Crystal & Theory & Remark & Average cation coordination number & Bond length (mean) [Å] & Formation energy [eV atom⁻¹] \\
\hline
a-Nb₀.₈₈Ti₀.₁₂O₂.₄₄ & r2SCAN+rVV10 & a learned potential made the glass & 5.531 & 1.954 & -2.884 \\